First-principles data

[OFR2] heazlewoodite (Ni3S2): E_f = -0.41 eV atom⁻¹; vs expt.: formation enthalpy = -216 kJ/mol (298 K)
[vdW-DF3-opt2] perovskite CoF3K: a-axis length = 4.053 Å; vs expt.: a = 4.08 Å (perovskite, cubic or pseudocubic cell)